First-principles data

amorphous 1:3:6 indium-gallium-zinc oxide, O atom (bonded to 2 Ga and 2 Zn; 3.24 Å from the defect) at interstitial H (charge -1; as a hydroxyl; nearest metals Zn at 2.5 Å, Zn at 2.5 Å, Zn at 2.6 Å, Zn at 2.8 Å and Zn at 3.0 Å) by LAK on r²SCAN geometries (remark: such values missed their lab check; a learned potential made the glass; it may ionize in a larger cell; metals trap two of the electrons, and in HSE06 such forms are almost never as stable as charge +1) -> C_Q(¹⁷O) 4.02 MHz
chlorine substituting for oxygen in amorphous InGaZnO4, at an O site originally bonded to Ga at 1.83 Å, Ga at 1.85 Å, Zn at 1.96 Å, Fermi level at the conduction band minimum, against ½Cl2 and ½O2 by DFT-HSE06 (remark: a learned potential made the glass; not checked against measurements; one site in one model) -> energy required to form the defect in charge state +1 1.98 eV
TiAlN2 (I4_1/amd, tetragonal), vacancy-assisted diffusion of substitutional gold on nitrogen sites, an ordered alloy by RPBE on r²SCAN geometries (remark: the same calculation in r2SCAN missed its lab check) -> activation energy for diffusion with a frozen-in vacancy concentration 2.27 eV
gaseous TaI5, 10 Pa in 100 Pa of N2 by unimolecular rate theory on ωB97M(2)//PBE0-D3(BJ) (remark: the same calculation in ωB97M-V missed its lab check on main-group rates) -> upper-limit log10 k_tot (k_tot in s⁻¹), single-step unimolecular dissociation, all channels, 100 °C -9.1, upper-limit log10 k_tot (k_tot in s⁻¹), single-step unimolecular dissociation, all channels, 200 °C -3.8, upper-limit log10 k_tot (k_tot in s⁻¹), single-step unimolecular dissociation, all channels, 300 °C -0.7, upper-limit log10 k_tot (k_tot in s⁻¹), single-step unimolecular dissociation, all channels, 400 °C 1.2, temperature at which the upper bound on the total single-step unimolecular decomposition rate constant reaches 0.01 s⁻¹ 255 °C